Simulation summary

Co3GaGe2 [P6/mmm], (10-11) surface, ending in Ge over CoGa / r2SCAN meta-GGA / work function φ 4.78 eV
C6H7BrN2O3Pb [P21/c, no. 14] / r²SCAN+rVV10 / rigid-layer exfoliation energy 32.5 meV/Å^2 / interlayer spacing in the crystal 9.33 Å / d_min (interlayer, atom to atom) 1.76 Å